{"formula": "MoCrP2", "sg": "P63/mmc", "xc": "r²SCAN", "shear modulus μ [GPa]": 105, "E-modulus [GPa]": 252, "Poisson's coefficient ν": 0.19, "mass density [g/cm^3]": 6.07, "hydrostatic bulk modulus [GPa]": 134, "Ranganathan–Ostoja-Starzewski anisotropy index": 0.65}
{"formula": "NaBeScTe3", "sg": "Cmcm", "xc": "r2SCAN+rVV10 shifted to the HSE06 gap", "long-wavelength refractive index": 2.80, "optical permittivity ε_opt": 7.84, "RI at 589 nm": 3.34, "birefringence Δn at long wavelengths": 0.294, "589 nm birefringence": 0.559, "optical absorption edge at 1 μm⁻¹ (direct transitions only) [eV]": 1.68}
{"formula": "SrPdBi", "sg": "P-6m2", "xc": "r2SCAN+rVV10", "perceptual lightness L*": 69, "color coordinate a*": -8, "b* value": -15, "chroma (C*_ab)": 18}
{"formula": "MnNiP2", "sg": "Pmn21", "xc": "r²SCAN", "largest local spin moment inside an integration sphere [μ_B]": 2.10, "average spin splitting in the highest 1 eV of occupied states [eV]": 0.076, "average spin splitting in the lowest 1 eV of unoccupied states [eV]": 0.082, "maximum spin polarisation of the current [%]": 6, "relative energy of the lowest-lying non-altermagnetic spin structure (lowest altermagnet taken as zero) [meV per magnetic atom]": 6.8}
{"formula": "La2O2(CN2)", "sg": "P63/mmc", "xc": "HSE", "theoretical energy band gap [eV]": 5.04}
{"formula": "NbMn2Ni9", "sg": "P4/mmm", "xc": "r²SCAN", "volume scaling exponent of the magnetic moment": 0.63, "hydrostatic bulk modulus [GPa]": 198}
{"formula": "barium pyroarsenate", "sg": "P-1", "xc": "r²SCAN", "bulk-to-shear modulus ratio": 2.12, "P-wave velocity V_P [km/s]": 3.89, "v_t [km/s]": 2.09, "mean sound velocity v_m [km/s]": 2.33, "characteristic Debye temperature Θ [K]": 272, "glass limit of κ_lat [W/(m·K)]": 0.69}
{"formula": "Sc2Fe3Ga4", "sg": "Fmmm", "xc": "r²SCAN", "intraband plasma frequency [eV]": 3.90, "√⟨v_F²⟩ [×10⁵ m/s]": 4.12, "resistivity–mean free path product (ρλ) [×10⁻¹⁶ Ω m²]": 15.5, "minimum plasma frequency [eV]": 3.81, "ω_p,max [eV]": 4.05, "ρ_0λ along the best axis [×10⁻¹⁶ Ω m²]": 15.5}